DFT results

| Compound | Symmetry | System | Functional | Atomic spin population (Voronoi partitioning) [electrons] |
|---|---|---|---|---|
| 3C-carborundum | #216 | vanadium-for-silicon substitution, 3C polytype, charge -1, spin 1, about Td symmetry, nucleus: C with 3 Si at 1.85 Å and 1 V at 2.02 Å, 2.02 Å from the atom with the most spin, mean of 4 alike | r2SCAN on HSE06 geometries | 0.000 |